At the DFT (r2SCAN) level, MgTe₃Zn₂ (Imm2) (+3% biaxial strain in the (001) plane, other dimensions held) shows a directionally averaged hole effective mass (harmonic mean) of 0.294 m_e, a strain energy per atom of 15.64 meV per atom and a mean in-plane normal stress in the tension-positive convention of 2.585 GPa. According to hybrid DFT (HSE06), I₃N₃Pb₂Zr₂ (Pmm2) has a calculated VBM–CBM gap of 0.00 eV.